Simulation summary

- lithiotantite (LiTa₃O₈): r2SCAN static dielectric constant 27.6
- tetragonal TiSb₂ (titanium diantimonide) (I4/mcm): PBEsol with spin–orbit coupling plasma energy (a) 1.5 eV, plasma energy (c) 1.7 eV